Computed values

| crystal | symmetry | case | functional | remark | result |
|---|---|---|---|---|---|
| AgCu₅ | P4/mmm | at 10 GPa | DFT-HSE06 | without LO-TO splitting | highest zone-center phonon frequency 259 cm⁻¹ |
| Ba₃SrAg₄Se₆ | Cm | -0.5% biaxial strain parallel to (100) | B3PW91 | - | theoretical band gap 2.3 eV |
| ZrTaAlC | P63mc | on the lattice of TiTaAlC | DFT-HSE06 | - | theoretical band gap 0.0 eV |
| Hf₄NbWAl₆ | C2/m | - | DFT-r2SCAN | without LO-TO splitting | highest zone-center phonon frequency 328 cm⁻¹ |
| Pb₃Sn₂S₃Se₂ | R3m | at 2 GPa | DFT-r2SCAN | - | change in volume -3.341 % |
| Sr₂Lu₂Cu₂Se₃S₃ | Cm | under uniaxial strain of +1.5% in the [010] direction | DFT-r2SCAN | - | volume 23 Å³ per atom |
| LaNi₂Ga | R3̄m | - | MACE-MPA-0 (machine-learned potential) | - | formation energy -0.5 eV per atom |
| ScBr2I | Cmcm | - | DFT-r2SCAN | - | shear modulus (Hill average) 7.28 GPa; Young's modulus (Hill average) 17.94 GPa; Poisson's ratio (Hill average) 0.233; longitudinal speed of sound in a polycrystal 2.276 km/s; transverse speed of sound in a polycrystal 1.343 km/s |
| SrYPt₂Zn₂ | P3̄m1 | - | PET-OMat-S (machine-learned potential) | - | volume 22 Å³ per atom |
| Ca₂SeF₂ | P3̄m1 | - | DFT-r2SCAN | - | mean electronic relative permittivity 3.407; long-wavelength refractive index (mean over directions) 1.846; birefringence (extraordinary less ordinary index) -0.104 |
| LiAlS2 | P-3m1 | - | DFT-PBEsol | - | static dielectric constant 14 |
| Ca₂CdO₃ | P3̄m1 | keeping the Sr₂CdO₃ lattice | rSCAN | - | theoretical band gap 2.1 eV |
| LiHfPtIn | F4̄3m | - | LAK | - | formation energy -0.8 eV per atom |
| CuAl2-type Ta₂Ni | - | biaxially strained by +2% in the (100) plane, cell otherwise fixed | DFT-r2SCAN | - | lowest optical phonon at the zone centre (negative if imaginary) 76.52 cm⁻¹ |
| alpha-GeTe | R3m | biaxially strained by +1% in the (0001) plane, cell otherwise fixed | DFT-r2SCAN | - | mean distance to the nearest neighbour 2.829 Å; shortest distance from Te to its first shell of neighbours 2.829 Å; longest distance from Te to its first shell of neighbours 3.326 Å |
| In₅NAs₃Sb | R3m | at 1 GPa | DFT-r2SCAN | - | lattice constant a 4.196 Å; lattice constant c 52.19 Å; density 5.850 g/cm³; mean distance to the nearest neighbour 2.507 Å; shortest distance from As to its first shell of neighbours 2.590 Å; longest distance from As to its first shell of neighbours 2.654 Å |
| Cs2IF | P4/mmm | - | DFT-PBEsol | - | shear modulus (Hill average) 5.77 GPa; Young's modulus (Hill average) 14.94 GPa; highest zone-centre vibration of the computed cell 105.5 cm⁻¹; Poisson's ratio (Hill average) 0.294; longitudinal speed of sound in a polycrystal 2.305 km/s; transverse speed of sound in a polycrystal 1.245 km/s |
| LaAu₂ZnGe | I4̄m2 | - | DFT-r2SCAN | - | formation energy -0.6 eV per atom |
| Cd3ZnSTe3 | R3m | - | DFT-r2SCAN | - | formation energy -0.6 eV per atom |
| W₂Nb | Cmcm | -1.2% biaxial strain parallel to (100) | DFT-PBEsol | - | volume 16 Å³ per atom |
| SnPbSi4C2Ge4 | Cm | - | GAM | - | density of states within about 0.4 eV of the Fermi level 0.055 states/eV per atom |
| InGa₂AlSb₂As₂ | Cm | under uniaxial strain of -2% in the [001] direction | DFT-PBEsol | - | volume 27 Å³ per atom |
| V₅Si | R3̄m | keeping the Ti₅Si lattice | DFT-HSE06 | doubtful: a control may not isolate what it is meant to, or may not be quite as described | density of states within about 0.2 eV of the Fermi level 1.019 states/eV per atom |
| In₆P₂AsSb₃ | P3m1 | - | DFT (LDA) | - | volume 29 Å³ per atom |
| Gd₅AsSb₄ | I4/mmm | keeping the Y₅AsSb₄ lattice | DFT-PBEsol | - | net magnetic moment 3.5 μB per atom |
| Ni₂CuAuSn₈ | I4/mmm | - | DFT-r2SCAN | - | volume 22 Å³ per atom |
| ScTiS | P4/nmm | - | SevenNet-0 (machine-learned potential) | - | volume 18 Å³ per atom |
| ZrTa₃Ge₂ | I4mm | - | DFT-r2SCAN | - | formation energy -0.5 eV per atom |
| MnHgSeTe | Cm | - | DFT-PBEsol | - | bulk modulus 44 GPa |
| BaCdOSe | P6₃mc | +1.5% biaxial strain parallel to (0001) | DFT-HSE06 | - | theoretical smallest direct gap 2.567 eV |
| GaAl₂P₃ | P3m1 | under uniaxial strain of -0.8% in the [0001] direction | PET-OMAD-S+D3(BJ) (machine-learned potential) | - | energy relative to the unstrained cell 0.545 meV/atom; uniaxial stress, positive in tension -1.113 GPa |
| Sc₂ZnSnO₆ | R3 | under uniaxial strain of +1% in the [0001] direction | DFT-r2SCAN | - | theoretical band gap 3.7 eV |